Calculated properties

Formula & Case & Functional & Remark & Bader effective charge of the S being attacked [e] & Leaving S Bader charge [e] \\
\hline
amorphous-phase GeS2 & reaction S-S + HCl → S-Cl + H-S of one molecule with one S-S bond, at one 2.06 Å bond picked as typical, with the attacked S bonded to 1 S and 1 Ge, and the leaving S to 1 S and 1 Ge at an angle of 94° to the bond, before the molecule comes & r2SCAN+rVV10 & a learned potential made the glass & -0.33 & -0.32 \\